| Crystal | System | Method | Remark | Total IAO charge on the outer water molecules [e] |
|---|---|---|---|---|
| aqueous [Bi(HSO4)(H2O)7]²⁺ | dodecahedral, singlet, ligand bound by 1 sulfuryl O, protonated at sulfuryl O; ligand, in any protonation state: sulfate | ωB97M-V/SMD//B3LYP-D4 with 12 explicit outer waters | - | 0.68 |
| aqueous [Ir(NH3)3(H2O)3]⁴⁺ | octahedral, doublet | ωB97M-V/SMD//B3LYP-D4 with 12 explicit outer waters | a species often fell apart among outer waters | 0.96 |
| aqueous [Sr(C10H12N2O8)(H2O)3]²⁻ ion | tricapped trigonal prismatic, singlet, ligand bound by 2 amine N and 4 carboxyl O; ligand, in any protonation state: ethylenediaminetetraacetate | ωB97M-V/SMD//B3LYP-D4 with 12 explicit outer waters | - | -0.50 |
| [Sc(H3SiO4)2(H2O)4]⁺(aq) | octahedral, singlet, ligand bound by 2 O, protonated at O ×6; ligand, in any protonation state: silicate | ωB97M-V/SMD//B3LYP-D4 with 12 explicit outer waters | - | 0.57 |